DFT results

At the r2SCAN level, Na5Y4Si4O16F in I-4 shows an rms atomic displacement of sodium per Cartesian direction at 0 K of 0.070 Å, an rms atomic displacement of yttrium per Cartesian direction at 0 K of 0.035 Å, an rms atomic displacement of silicon per Cartesian direction at 0 K of 0.040 Å, an rms atomic displacement of oxygen per Cartesian direction at 0 K of 0.058 Å and an rms atomic displacement of fluorine per Cartesian direction at 0 K of 0.063 Å.
At the r2SCAN level, Nb2Ir2GaSb in #122 shows an rms atomic displacement of niobium per Cartesian direction at 0 K of 0.032 Å, an rms atomic displacement of iridium per Cartesian direction at 0 K of 0.027 Å, an rms atomic displacement of gallium per Cartesian direction at 0 K of 0.039 Å and an rms atomic displacement of antimony per Cartesian direction at 0 K of 0.031 Å.
According to r2SCAN, Ca7SnN6 in #72 has an rms atomic displacement of calcium per Cartesian direction at 0 K of 0.050 Å, an rms atomic displacement of tin per Cartesian direction at 0 K of 0.032 Å and an rms atomic displacement of nitrogen per Cartesian direction at 0 K of 0.063 Å.
According to r2SCAN, Na2LiGaAs2 in Cmce has an rms atomic displacement of sodium per Cartesian direction at 0 K of 0.075 Å, an rms atomic displacement of lithium per Cartesian direction at 0 K of 0.088 Å, an rms atomic displacement of gallium per Cartesian direction at 0 K of 0.044 Å and an rms atomic displacement of arsenic per Cartesian direction at 0 K of 0.044 Å.
At the r2SCAN level, Y2BeO4 in Pnma shows an rms atomic displacement of yttrium per Cartesian direction at 0 K of 0.035 Å, an rms atomic displacement of beryllium per Cartesian direction at 0 K of 0.059 Å and an rms atomic displacement of oxygen per Cartesian direction at 0 K of 0.056 Å.
According to r²SCAN+U, Li2CrVO4 in #12 has an rms atomic displacement of lithium per Cartesian direction at 0 K of 0.088 Å, an rms atomic displacement of chromium per Cartesian direction at 0 K of 0.036 Å, an rms atomic displacement of vanadium per Cartesian direction at 0 K of 0.037 Å and an rms atomic displacement of oxygen per Cartesian direction at 0 K of 0.052 Å.
At the r2SCAN level, AlH3 in Pnnm shows an rms atomic displacement of aluminum per Cartesian direction at 0 K of 0.054 Å and an rms atomic displacement of hydrogen per Cartesian direction at 0 K of 0.143 Å.
According to r2SCAN, Ir2P in Fm-3m has an rms atomic displacement of iridium per Cartesian direction at 0 K of 0.028 Å and an rms atomic displacement of phosphorus per Cartesian direction at 0 K of 0.042 Å.
According to r2SCAN, Li3RuO4 in #13 has an rms atomic displacement of lithium per Cartesian direction at 0 K of 0.089 Å, an rms atomic displacement of ruthenium per Cartesian direction at 0 K of 0.031 Å and an rms atomic displacement of oxygen per Cartesian direction at 0 K of 0.055 Å.
At the r2SCAN level, CdV2O6 in C2/m shows an rms atomic displacement of cadmium per Cartesian direction at 0 K of 0.040 Å, an rms atomic displacement of vanadium per Cartesian direction at 0 K of 0.039 Å and an rms atomic displacement of oxygen per Cartesian direction at 0 K of 0.064 Å.
At the r²SCAN+U level, Ba2Ni3F10 in #12 shows an rms atomic displacement of barium per Cartesian direction at 0 K of 0.038 Å, an rms atomic displacement of nickel per Cartesian direction at 0 K of 0.040 Å and an rms atomic displacement of fluorine per Cartesian direction at 0 K of 0.064 Å.
According to r²SCAN+rVV10, GaI3 in #14 has an rms atomic displacement of gallium per Cartesian direction at 0 K of 0.051 Å and an rms atomic displacement of iodine per Cartesian direction at 0 K of 0.052 Å.
According to r²SCAN+rVV10, Rb3Sc3ThTe8 in #166 has an rms atomic displacement of rubidium per Cartesian direction at 0 K of 0.055 Å, an rms atomic displacement of scandium per Cartesian direction at 0 K of 0.051 Å, an rms atomic displacement of thorium per Cartesian direction at 0 K of 0.034 Å and an rms atomic displacement of tellurium per Cartesian direction at 0 K of 0.041 Å.
At the r²SCAN+rVV10 level, orthorhombic CsPbBr3 shows an rms atomic displacement of cesium per Cartesian direction at 0 K of 0.051 Å, an rms atomic displacement of lead per Cartesian direction at 0 K of 0.042 Å and an rms atomic displacement of bromine per Cartesian direction at 0 K of 0.056 Å.
According to r2SCAN, GaO in Immm has an rms atomic displacement of gallium per Cartesian direction at 0 K of 0.039 Å and an rms atomic displacement of oxygen per Cartesian direction at 0 K of 0.054 Å.
At the r2SCAN level, K3B6O10Br in #160 shows an rms atomic displacement of potassium per Cartesian direction at 0 K of 0.060 Å, an rms atomic displacement of boron per Cartesian direction at 0 K of 0.052 Å, an rms atomic displacement of oxygen per Cartesian direction at 0 K of 0.057 Å and an rms atomic displacement of bromine per Cartesian direction at 0 K of 0.055 Å.